Simulation summary

r2SCAN predicts that Sc3N (space group R-3m) has a ρ_calc of 3.42 g/cm³, an energy relative to the most stable decomposition products of 19 meV/atom, an E_coh of 5.30 eV/atom and an electronic DOS g(EF) of 0.38 per eV per atom.